Computed values

Pr₂Rh₂Cu in No. 15, (201)-oriented surface by r2SCAN => specific surface energy 1.2 J/m^2
spinel MnFe2O4 in Fd-3m by r2SCAN+U, Reuss's bound at 300 K => Reuss-averaged bulk modulus at room temperature from r2SCAN with a Hubbard U correction 166.5 GPa [measured: bulk modulus 185 GPa (spinel)]
MgZn₂S₃ in No. 36 by Boltzmann equation in the hybrid HSE06 => off-diagonal share of the lattice thermal conductivity at room temperature in an HSE06 BTE calculation 0.93 %, highest-to-lowest directional ratio of lattice thermal conductivity κl at room temperature obtained by solving the BTE with HSE06 1.15, phonon thermal conductivity κph at room temperature in the direction of poorest heat conduction, calculated with HSE06 14.4 W/m·K, mean relative phonon linewidth at room temperature (BTE, HSE06) 1.28 %, direction-averaged lattice thermal conductivity κ_lat at room temperature from the HSE06 phonon BTE 15.43 W/m·K
VIr₂ in No. 141 by Meep, on r2SCAN => wire-grid extinction ratio (ER) at λ = 248 nm 28.0 dB, wire-grid transmission for the passed polarisation at 248 nm 58 %
Hf₆Cu₇Zn₁₆ in No. 225 by r2SCAN => intermediate principal plasma energy normalized to the largest 1, solar-weighted absorptance of a planar surface 37 %, daylight transmittance at a film thickness of 10 nm 23.4 %, plasmonic quality factor −ε1/ε2 at 555 nm 0.13, spectral reflectance at 555 nm 54 %, ΔR between polarizations at 555 nm 0 points
La₂Au₃Al₄Ge in No. 115 by r2SCAN => heat of formation -0.8 eV atom⁻¹
SrPtAs in No. 198, (100)-oriented surface by r2SCAN+rVV10 => specific surface energy 1.0 J/m^2
MgZnTe2 in P-4m2 by HSEsol => calculated energy gap 2.5 eV
double perovskite Sr₂CoOsO₆ in No. 87 by r2SCAN => calculated density 7.14 g/cm³, energy above the lowest-energy combination of other phases -24 meV per atom, cohesive energy 5.43 eV atom⁻¹, total DOS at the Fermi energy 0.20 per eV per atom
ZnBe2Te3 in Cc by HSE06 with spin-orbit coupling where it matters, averaged at 300 K, over all directions => ⟨mh*⟩ (HSE06) 0.43 m0
Gd₂Si₂O₇ in No. 2 by HSE06, on the structure from r2SCAN, of the electrons alone, at long wavelengths => refractive index anisotropy (Δn) 0.036, refractive index 1.803
MnMoN₂ in No. 57, (104)-oriented surface by r2SCAN => specific surface energy 2.3 J/m^2